According to PBEsol, PtScSb (F-43m) (lattice parameters set to ScNiSb values) has an average electron effective mass of 1.11 mₑ. According to PBEsol, AlGa2InSe6 (Cm) has an average electron effective mass of 0.15 mₑ. According to LDA, MoSSe (P3m1) (+1.5% biaxial strain in the (0001) plane) has an average electron effective mass of 0.59 mₑ. According to PBE+D3(BJ), NbBiC2 (P6_3mc) (at p = 2 GPa) (remark: doubtful: the gap is so narrow that the bands may be inverted) has an average electron effective mass of 0.47 mₑ. At the SCAN level, MgCaOS (Pmmm) shows an average electron effective mass of 0.29 mₑ. According to r2SCAN, BiGaO4 (P3_121) (ε_biax = -1.5% in the (0001) plane) has an average electron effective mass of 0.41 mₑ. According to PBE, θ-Al2O3 (C2/m) (-2% uniaxial strain along [001]) has an average electron effective mass of 0.37 mₑ. At the LDA level, Nb2O5 (niobium(V) oxide) (Pmm2) shows an average electron effective mass of 0.56 mₑ. Experimentally, Nb2O5 (α) has an electron mass of 4 m_e (oxygen-deficient, n-type, Seebeck effect).